Computed values

- Ag6SiO8S (I4_1/amd, no. 141): r2SCAN bulk modulus B 86 GPa
- full-Heusler SnTiNi2: r²SCAN+rVV10 bulk modulus B 178 GPa
- TiSc2O5 (Pnma, no. 62): r2SCAN average volume per atom 11.6 Å^3/atom
- Mo7Ca8Ba8SeF56 (P1, no. 1): r²SCAN+U formation energy -3.57 eV/atom
- (111)-oriented SnGa2Te surface (I-42d, no. 122): r²SCAN+rVV10 surface energy σ 0.68 J m-2
- Fe5Si (P-3m1, no. 164): r²SCAN+rVV10 average volume per atom 11.4 Å^3/atom
- Ti4GeSi3 (P2_1/m, no. 11), nitrogen in an interstitial position (N_i): r2SCAN binding energy E_b of one inserted N atom -0.41 eV, effective volume of one added nitrogen atom 5.9 Å³, difference in total cell magnetic moment (with minus without one interstitial N atom) 0.00 Bohr magnetons
- GaMnCo2 (P4/mmm, no. 123): r2SCAN bulk modulus B 167 GPa
- ZnCd4Se5 (R3m, no. 160): HSE06 calculated E_g (direct) 1.52 eV, calculated E_g (with SOC) 1.38 eV, density 5.43 g/cm³, energy relative to the most stable decomposition products 16 meV atom⁻¹
- HgCrO4 (Cmcm): r2SCAN magnetic moment 0.00 μ_B/atom
- AlZr3N (Cmcm, no. 63): PBEsol formation energy -1.07 eV/atom
- Zn4CdS5 (P3m1, no. 156): r2SCAN average volume per atom 20.7 Å^3/atom
- Hf3Se4 (P6_3/m, no. 176): r2SCAN average volume per atom 24.3 Å^3/atom
- GaScO3 (R-3, no. 148): r2SCAN shear modulus 87 GPa, elastic modulus (E) 230 GPa
- BeRbBr3 (C2/m, no. 12): r²SCAN+rVV10 average volume per atom 29.5 Å^3/atom
- IrU (Cmcm, no. 63): r2SCAN density 16.85 g/cm³, energy relative to the most stable decomposition products -98 meV atom⁻¹, cohesive energy per atom 6.97 eV/atom, density of states at the Fermi energy 1.46 per eV per atom